{"compound": "α-cristobalite SiO2(101) with 4.9 single silanols per nm²", "system": "band of the symmetric C-H stretch of CH3 bonded to Si (3 modes per cell) at the reacting site before the step O-SiMe3* + ZrCl4 → O-ZrCl3* + SiMe3Cl (earlier: SiMe3(NMe2) binds at O-H and loses NMe2 as HNMe2), 1.6 nm² cell", "method": "rev-vdW-DF2", "mean length of the stretching bonds [Å]": 1.103}
{"compound": "amorphous oxide of In and Ga in the atomic ratio 1:2", "system": "O atom (bonded to 2 In and 1 Ga; 3.12 Å from the defect) at interstitial H (charge -1; as a hydroxyl; nearest metals Ga at 2.3 Å, Ga at 2.5 Å, Ga at 2.5 Å, Ga at 2.6 Å and In at 3.0 Å)", "method": "LAK on r2SCAN geometries", "remark": "such values missed their lab check; a learned potential made the glass; metals trap two of the electrons, and in HSE06 such forms are almost never as stable as charge +1; includes a lasting rearrangement of the glass", "quadrupole coupling C_Q of ¹⁷O [MHz]": 3.65}
{"compound": "amorphous oxide of Ga and Zn in the atomic ratio 1:1", "system": "O atom (bonded to 1 Ga and 3 Zn; 3.68 Å from the defect) at an O vacancy (charge +2; the missing O was bonded to 4 Zn; nearest metals Zn at 2.3 Å, Zn at 2.5 Å, Zn at 2.7 Å, Zn at 2.7 Å and Ga at 3.3 Å)", "method": "HSE06 on r2SCAN geometries", "remark": "such values missed their lab check; a learned potential made the glass", "quadrupole coupling C_Q of ¹⁷O [MHz]": -4.42}
{"compound": "ferroelectric orthorhombic (Pca2_1) ZrO2(001) sandwiched between short-circuited Co-terminated CoSi2(001) electrodes", "system": "8 cation planes thick, fluorite-type CoSi2 strained to fit the film, abrupt single-domain model, polarization counted from cubic fluorite, polarized from bottom to top, with one O moved from the film's outermost layer into the electrode at the bottom interface, one per 53 Å², neutral cell", "method": "spin-polarized r2SCAN+rVV10 on geometries relaxed without spin", "remark": "the same calculation in r2SCAN+rVV10 missed its lab check", "energy to move that O into the electrode [eV]": 2.55}
{"compound": "the second transition state in the aqueous oxidation of the Si-Si bond of SiH3-SiH3 (a cluster model of silicon) by HO2⁻", "system": "6 further explicit waters, etchant at 1 mol/L, multistep oxidation; at this point: Si-O forms, Si-Si breaks and O-O breaks", "method": "B3LYP-D4/C-PCM", "Si-Si distance (bond to the leaving group) [Å]": 2.466, "magnitude of the imaginary frequency [cm-1]": 559, "Si-O distance (forming bond) [Å]": 2.561, "angle between the forming bond and the bond to the leaving group [degrees]": 41}
{"compound": "HfN", "space_group": "#225", "system": "Sb_{N}", "method": "r²SCAN", "Bader charge of Sb [e]": -1.43, "magnetic moment of Sb [μB]": 0, "relaxation volume [Å³]": 24.2, "shortest Sb-Hf distance [Å]": 2.55, "shortest Sb-N distance [Å]": 3.25}
{"compound": "MgZnO2", "space_group": "Pmc21", "system": "interstitial Ag, an ordered alloy", "method": "HSE06 + a hydrogenic model with r2SCAN's band mass", "remark": "a lower state may be missing; less sure for a partly filled d or f shell; the host's gap may be too narrow; this method missed its lab check", "transition level above valence band (+1/0) [eV]": 3.78, "transition level below conduction band (+1/0) [eV]": 0.08}
{"compound": "interstitial H near the HfO2/GaAs(001) interface, the GaAs being Ga-terminated", "system": "0.1 Å into the GaAs from interface 2, the lower cation-terminated (001) face of GaAs against HfO2, bonded to 1 O at charge +1, bonded to 1 Ga + 1 Hf at charge -1", "method": "r²SCAN", "remark": "one site in one model; shallow levels aren't counted", "stable charge with the Fermi level at the VBM of GaAs [e]": 1, "stable charge with the Fermi level at the CBM of GaAs [e]": -1}
{"compound": "Mo3Si", "space_group": "#223", "system": "free-standing 0.43 nm diameter [110] nanowire, Mo5Si2 per period, 7 atoms in total", "method": "RPBE on rescaled r2SCAN geometries", "remark": "not checked against measurements", "excess energy over the bulk crystal (0 K, surplus atoms referred to diamond Si) [eV/atom]": 2.138, "excess energy per nominal surface area (0 K, surplus atoms referred to diamond Si) [J/m²]": 2.51}
{"compound": "clean In-adatom InN(000-1)-(2×2) surface", "system": "reaction SiH4(g) → SiH3* + H* (dissociative adsorption; SiH3 goes to the N rest atom and H to the In adatom) at an adatom and the nearest rest atom (bare In and bare N), periodic surface cell, 1.30 nm²", "method": "RPBE//r2SCAN+rVV10", "remark": "r2SCAN+rVV10 missed its lab check on barriers", "activation barrier (from the adsorbed state) [eV]": 0.00, "transition-state energy (relative to the separated reactants) [eV]": 0.07, "reverse barrier [eV]": 2.36, "overall barrier (largest rise from any state to a later one) [eV]": 0.07}
{"compound": "wurtzite-structured Al0.67Sc0.33N(0001) thin film with ruthenium (0001) top and bottom electrodes shorted together", "system": "8 cation planes thick, ordered alloy with zigzag chains of the rarer cation, hcp Ru strained to fit the film, abrupt single-domain model, with 1 N added for each outermost cation at its top interface, polarized away from the top interface", "method": "LDA on r2SCAN+rVV10 geometries", "remark": "not checked against measurements", "out-of-plane electric field in the film (negative if it opposes the polarization) [MV/cm]": -4.5}
{"compound": "4H-SiC", "system": "(Mg_{Si}–Ge_{Si}) defect complex, hk configuration on Si sites, total magnetic moment 3 μ_B for q = +1 and 2 μ_B for q = 0", "method": "DD-r2SCAN", "remark": "the pair isn't bound at some charges", "mass-weighted displacement ΔQ between the charge states (+1/0) [amu^½ Å]": 0.80, "largest displacement of an atom between the charge states (+1/0) [Å]": 0.06}
{"compound": "amorphous In-Ga-Zn oxide (In:Ga:Zn = 2:3:1)", "system": "O atom (bonded to 3 In and 1 Zn; 3.98 Å from the defect) at interstitial H (charge +1; as a hydroxyl; nearest metals Ga at 2.4 Å, In at 2.5 Å, Ga at 2.5 Å, Ga at 2.8 Å and Ga at 3.0 Å)", "method": "LAK on r2SCAN geometries", "remark": "such values missed their lab check; a learned potential made the glass; includes a lasting rearrangement of the glass", "quadrupole coupling C_Q of ¹⁷O [MHz]": 2.71}
{"compound": "GaSe-type In2SeTe bilayer (upper layer Se-In-In-Te, lower layer Te-In-In-Se, from the bottom) sliding from AbbA BccB to AbbA CaaC stacking", "system": "stacking listed bottom to top, anions in uppercase", "method": "rev-vdW-DF2", "remark": "not checked against measurements", "lattice constant (fixed at the lone layer's) [Å]": 4.183, "change in the electrostatic potential step (vacuum above minus below) [mV]": -40.7, "switchable 2D polarization (half the magnitude of the change in the vertical dipole per area) [pC/m]": 0.180, "2D elastic constant C11 of one layer [N/m]": 46.5, "2D elastic constant C12 of one layer [N/m]": 11.9}
{"compound": "reactant complex of the gas-phase protolysis Co(tmeda)Cl2 + (CH3)2NNH2 → Co(CH3N(CH3)NH)(tmeda)Cl + HCl", "system": "quartet; tmeda: tetramethylethylenediamine", "method": "ωB97X-D3(BJ)", "H-Cl distance (bond that the reaction forms) [Å]": 2.33, "H-Cl Mayer bond order (bond that the reaction forms)": 0.09}
{"compound": "zinc-blende InP", "system": "Rh_{In}, spin magnetic moments of 1 and 2 μB in charge states +1 and 0, respectively", "method": "HSE06 + one-dimensional multiphonon theory", "remark": "the spin is unsure; from an extrapolated curve; such values missed their lab check badly, and real capture can be far faster", "direct multiphonon capture cross-section at 300 K (hole capture at charge 0) [cm²]": 2.2e-16, "direct multiphonon capture cross-section at 150 K (hole capture at charge 0) [cm²]": 2.2e-17, "direct multiphonon capture cross-section at 450 K (hole capture at charge 0) [cm²]": 7.4e-16, "direct multiphonon capture coefficient at 300 K (hole capture at charge 0) [cm³/s]": 3.1e-09, "activation energy of the capture cross-section near 300 K (hole capture at charge 0) [eV]": 0.09}